First-principles data

When the reaction RuCp2* → Ru(Cp)* + (Cp)* on Ru(10-15) precovered with 8.9 CO per nm² (supercell area of 1.69 nm²) is calculated with r2SCAN+rVV10//rev-vdW-DF2 (remark: the same calculation in rev-vdW-DF2 missed its lab check on clean surfaces' barriers; an adsorbate's ring lies on the surface, and has nearly left its metal; the saddle has no imaginary mode on a rigid slab), the activation energy (Ea) relative to the adsorbed reactant state is 1.02 eV.
We ran RPBE//rev-vdW-DF2 on the reaction Mo((CH3)3CN)2(N(CH3)2)2* → Mo((CH3)3CN)(N(CH3)2)2* + (CH3)3CN* on Mo(110) precovered with 2.3 (CH3)3CN per nm² (1.75 nm² cell) (remark: the reactant is unbound in this method, so this means little) and found that its activation energy (Ea) relative to the adsorbed reactant state is 1.38 eV.
When the elementary step SiH3CH3* → SiH2CH3* + H* on the Si-terminated (10-12) surface of TaSi2 at a preadsorbed Si coverage of 11.8 nm⁻² (supercell area of 1.53 nm²) is calculated with RPBE//rev-vdW-DF2 (remark: the reactant is unbound in this method, so this means little), the activation energy (Ea) relative to the adsorbed reactant state is 0.53 eV.
When the reaction Rh(cod)* → Rh* + cod* on Rh(100) (cod: 1,5-cyclooctadiene) is calculated with optB88-vdW//rev-vdW-DF2 (remark: the same calculation in rev-vdW-DF2 missed its lab check; the path may rise further; only an estimate, as no saddle converged), the activation energy (Ea) relative to the adsorbed reactant state is 1.50 eV.